## [BF$_2$(OH)$_2$]⁻ + HF = [BF$_3$(OH)]⁻ + H$_2$O (aqueous)
ωB97M-V/SMD//B3LYP-D4 with 12 explicit outer waters plus a DLPNO-CCSD(T) correction found without them results
remark: not checked against measurements, and ωB97M-V/SMD's mean absolute error on binding constants is 1.8 log units
base-10 logarithm of the equilibrium constant at 25 °C: 4.2

## unsupported 5-cation-layer HfO$_2$ (100) slab cleaved from the antipolar Pbca phase, Miller indices referred to a 10.0 × 5.2 × 5.0 Å cell, clean surface
HSE06 on r²SCAN+rVV10 geometries results
remark: not checked against measurements
surface energy per unit area (mean of both faces): 2.00 J/m^2
ΔE$_{tot}$ w.r.t. the bulk P21/c phase: 714.2 meV per cation
ΔE$_{bulk}$ of the parent phase relative to the m-phase (P21/c): 57.8 meV per cation
magnitude of the vacuum potential step across the slab: 0.26 eV

## InP in F-43m, Sb substituting for P at the (110) antiphase boundary, after in-plane rigid-body translation from the ideal configuration, in the 0 charge state
DFT-r2SCAN results
remark: not checked against measurements; the reference site may not be converged
segregation energy at the site closest to the fault plane (negative = bound): -0.186 eV

## an O vacancy near the interface of SiO2 on Si0.75Ge0.25(001) strained to Si, 5.7 Å into the amorphous SiO2 from interface 1, total charge 0, reaction: Si-Si + H2O → Si-OH + H-Si
r²SCAN+rVV10 results
remark: one path at one site in one model; not checked against measurements
relative energy of the initial state (zero: separated neutral site and H$_2$O gas molecule): -0.56 eV
ΔE$_{TS}$ vs. neutral site + H$_2$O(g): 0.85 eV
FS energy referenced to the separated reactants, neutral site and gas-phase H$_2$O: -2.26 eV

## a single Ru adatom on one layer of pseudomorphic Rh on Ir(111)
r²SCAN+rVV10 results
remark: not checked against measurements; the added element's arrangement is assumed
surface migration energy by the hopping mechanism, easiest direction: 0.202 eV

## amorphous 1:1:2 indium-gallium-zinc oxide, Zn atom (bonded to 4 O; 3.80 Å from the defect) at an O vacancy (charge +2; the missing O was bonded to 1 In and 3 Zn; nearest metals In at 2.1 Å, Zn at 2.3 Å, Zn at 2.5 Å, Zn at 2.8 Å and Ga at 3.4 Å)
DFT-r2SCAN results
remark: such values missed their lab check; a learned potential made the glass
⁶⁷Zn NQCC (C_Q): 20.6 MHz
EFG tensor asymmetry: 0.56

## amorphous 3:1:2 indium-gallium-zinc oxide, O atom (neighbours Zn at 1.94 Å (which has 3 O), Zn at 1.97 Å (4 O), Zn at 1.99 Å (4 O), Zn at 2.00 Å (4 O); 3.18 Å from the defect) at an O vacancy (charge 0; the missing O was bonded to 1 In, 1 Ga and 2 Zn; nearest metals Ga at 1.8 Å, Zn at 1.9 Å, Zn at 2.4 Å, In at 2.5 Å and In at 3.4 Å)
r²SCAN with half a core hole results
remark: such values missed their lab check; a learned potential made the glass
O K-edge absorption onset shift relative to the same atom without the defect: -0.60 eV
O K-edge absorption centroid shift relative to the same atom without the defect: 0.00 eV

## clean copper (111) surface, RuO4 adsorbed on a full inhibitor layer of 1,3-dimethylimidazol-2-ylidene (bound by IMe → C5H7N2* + ½ H2; 3.4 per nm²), 1.48 nm² surface unit cell
transition-state theory on rev-vdW-DF2//r²SCAN+rVV10 results
remark: not checked against measurements; the inhibitors move aside, over an unknown barrier; with estimated vibrations
k$_B$ T² d ln k$_{des}$/dT for molecular desorption at 250 °C: 2.37 eV
log10(k$_{des}$/s⁻¹) for molecular desorption at 150 °C: -11.2
log10(k$_{des}$/s⁻¹) for molecular desorption at 250 °C: -5.8
log10(k$_{des}$/s⁻¹) for molecular desorption at 350 °C: -2.1

## alpha-Al$_2$O$_3$ in R-3c, point defect N$_{O}$, 1E20 defects/cm3 of charge +5, N shifted off its lattice site (interstitial-like, adjacent vacancy), no phonon scattering by carriers, direction-averaged
HSE06 (partly with r²SCAN force constants) + T-matrix and Boltzmann transport results
remark: the same calculation in r2SCAN missed its lab check on dopants that give free carriers; the defect's scattering is probably a little low
lattice thermal conductivity at 300 K with defect scattering from force-constant changes only: 24.2 W/(m·K)

## Si in Fd-3m, slip by 1/2[1-10] on (111), in the shuffle set, with 10×10²⁰ free electrons per cm³
HSE06 on r²SCAN geometries results
remark: not checked against measurements; the cell has little or no gap
γ$_{us}$ (normal and lateral relaxation): 1535 mJ/m²

## gas-phase reaction GaMe2(iPr) → GaHMe2 + propene
r²SCAN-D4//PBE0-D3(BJ) results
remark: not checked against measurements
reaction enthalpy change, ΔH$_{rxn}$ (298 K): 95.0 kJ/mol

## hydroxylated m-ZrO$_2$(-111) surface (4.5 bridging OH/nm²), reaction O-H* + MoCl5 → O-MoCl4* + HCl at a full inhibitor layer of butylphosphonic acid (bound by BuPO3H2 + OH* → PC4H10O3* + H2O; 4.5 per nm²), less one molecule per cell,, 1.33 nm² surface unit cell
optB88-vdW//r²SCAN+rVV10 results
remark: not checked against measurements; a surface atom is drawn up, over an unknown barrier; other bonds change too; the reference layer relaxed to a lower form; the separated products may be too high
ΔE, separated reactants → separated products: -1.10 eV